* Fe3Al2Si3 [P-1], tantalum substitutional on iron (Ta(Fe)) (12-fold site), site fraction 1/12: vdW-DF theoretical energy gap between occupied and unoccupied states 0.145 eV
* ordered GeSe0.5Te0.5 (11-20) surface [R3m], 8.2 Å thick film: DFT (r2SCAN) γ_surf 0.25 J m⁻²
* ordered GaP0.5Sb0.5 (110) surface [I-42d], 8.2 Å thick film: r2SCAN+D3(BJ) γ_surf 0.84 J m⁻²
* Co3PdNi6 (010) surface [P2_1/m], 7.0 Å thick film: AM05 (remark: doubtful: it includes the strain energy of another functional's geometry) γ_surf 2.87 J m⁻²
* 2H-WS2 [P63/mmc], Pb substituting for W, 1 in 8: r2SCAN+D3(BJ) energy of substitution 6.93 eV
* LaLuNb2O8 [P2], neutral oxygen vacancy (V(O)) (site 2 of 4), calculated in a cell of 24 atoms: DSH theoretical largest energy gap near the Fermi level 3.160 eV, theoretical energy gap between occupied and unoccupied states 2.587 eV
* LiLaC2O6 [C2/c], chlorine substitutional on oxygen (Cl(O)) (site 3 of 3), site fraction 1/24: DFT-PBEsol M_tot per cell 1 μB, maximum spin magnetic moment on a single atom 0.222 μB
* Ba2Sr2Zn, (001)-oriented film, slab thickness of about 13 Å, indexed in the ordered cell, Sr atoms nearest the surface replaced with Eu: DFT-PBEsol DOS near E_F (about ±0.2 eV) 1.515 states/eV per atom, spin polarization P close to the Fermi level 37.50 %, maximum spin magnetic moment on a single atom 7.290 μB
* Mg5ZnGe3O12 [P1]: SevenNet-l3i5 (machine-learned potential) mean atomic volume 13.8 Å³/atom
* Sc2SbS (11-20) surface [R-3m], 9.5 Å thick film: DFT (r2SCAN) average nearest-neighbor distance 2.633 Å, extent of the slab's atomic coordinates along the surface normal 8.452 Å, closest atom–atom distance 2.516 Å
* NbMoS3Se [Cm], sheet, 2 layers: rVV10 cleavage energy E_cl 0.49 J m⁻²
* Fe3O4 [Cmcm]: DFT-PBEsol DOS near E_F (about ±0.4 eV) 0.544 states/eV per atom, maximum spin magnetic moment on a single atom 3.473 μB; vs experiment: Fe3O4 (Fd-3m): ordered moment 4 μB (powder, for Fe, 298 K, A (tetrahedral) site, room temperature uncertain)
* CuV2F12 [P-1], two-dimensional crystal, 2-layer: r2SCAN+D3(BJ)-ATM maximum spin magnetic moment on a single atom 0.796 μB
* ordered Ni2Ge0.5Si0.5 [Pmn2_1]: DFT-PBEsol mean atomic volume 11.1 Å³/atom
* Pb2CdS2Se [I4/mmm]: DFT (r2SCAN) DOS near E_F (about ±0.4 eV) 0.051 states/eV per atom
* Ti5Ge3O [P6_3/mcm], zirconium substitutional on titanium (Zr(Ti)) (8-fold site), site fraction 1/20: DFT (r2SCAN) DOS near E_F (about ±0.4 eV) 0.540 states/eV per atom
* TaO2I [Cmcm], two-dimensional crystal, layer number N = 1: DFT (LDA) VBM depth below vacuum 5.71 eV
* ordered Al0.375In0.625P [C2/m]: DFT (r2SCAN) (remark: doubtful: the cell and its end members may not have kept one structure) energy relative to the composition-weighted average of AlP and InP in their P63/mmc forms 60.52 meV/atom
* GaAlNP [Pmn2_1], manganese substitutional on aluminum (Mn(Al)), 25% Mn doping: DFT (r2SCAN) a-axis length 3.401 Å, unit-cell edge length b 6.308 Å, c-axis lattice parameter 5.619 Å, ⟨d_NN⟩ at the dopant site 1.985 Å, volumetric strain based on volume per atom -1.111 %
* Ti2VSe6 [C2/m]: rVV10 mean atomic volume 22.5 Å³/atom
* Pd12CuSb3 [P4/mmm], neutral antimony vacancy (V(Sb)) (site 1 of 2), calculated in a cell of 32 atoms: BEEF-vdW DOS near E_F (about ±0.4 eV) 0.768 states/eV per atom
* CsK3Ta3BiO12 [R-3m]: DFT (r2SCAN) mean atomic volume 13.4 Å³/atom
* Zr2In [P6_3/mmc]: DFT (LDA) (remark: doubtful: it includes the strain energy of another functional's geometry) enthalpy of formation -0.31 eV/atom
* BaMg4In8 [C2/m], neutral magnesium vacancy (V(Mg)), calculated in a cell of 26 atoms: DFT-PBEsol DOS near E_F (about ±0.4 eV) 0.437 states/eV per atom
* Ti2MoAlC2 [P6_3mc], neutral aluminum-on-titanium antisite defect (Al(Ti)) (3-fold site), calculated in a cell of 48 atoms: N12 DOS near E_F (about ±0.4 eV) 0.363 states/eV per atom
* In6NP4As [P3m1], Sn substituting for In (site 2 of 6), 1 in 18: DFT (LDA) theoretical energy gap between occupied and unoccupied states 0.000 eV
* ordered CsHgBrI1.5Cl0.5 [Pm]: DFT (r2SCAN) (remark: doubtful: the cell and its end members may not have kept one structure) energy relative to the composition-weighted average of CsHgBrI2 and CsHgBrCl2 in their P21/m forms 5.322 meV/atom
* NiAs-type AlP [P6_3/mmc], germanium substitutional on phosphorus (Ge(P)), site fraction 1/24: DFT (r2SCAN) DOS near E_F (about ±0.4 eV) 0.176 states/eV per atom
* BaAs2P (001) surface [C2/m], 4.5 Å thick film: DFT (r2SCAN) γ_surf 0.44 J m⁻²
* Ni3Cu2Al [P-3], neutral interstitial hydrogen (H(i)), pure-element reservoirs, 36-atom supercell: DFT (LDA) (remark: doubtful: it includes the strain energy of another functional's geometry) energy of formation -0.95 eV
* Ra2MgMoO6 [Fm-3m], neutral oxygen vacancy (V(O)), calculated in a cell of 30 atoms: DFT (r2SCAN) M_tot per cell 1.997 μB, maximum spin magnetic moment on a single atom 0.829 μB
* Sr2CuGa [R3m]: hybrid DFT (HSE06) DOS near E_F (about ±0.2 eV) 0.644 states/eV per atom, average band velocity magnitude at E_F 3.962 10⁵ m/s